Simulation summary

## InGaZnO4 (R3m) containing 3.1×10²¹ cm⁻³ of La_Zn defects (25% of Zn sites), crystal with Ga and Zn in separate layers, periodic array of neutral dopants, at the undoped r2SCAN lattice, site symmetry 3m
DFT-r2SCAN results
remark: not checked against measurements
mean nearest-neighbor distance of La: 2.230 Å
shortest nearest-neighbor distance of La: 2.198 Å
longest nearest-neighbor distance of La: 2.240 Å
displacement of La from the lattice site: 0.10 Å
mean nearest-neighbor distance of the replaced atom in the undoped host: 1.987 Å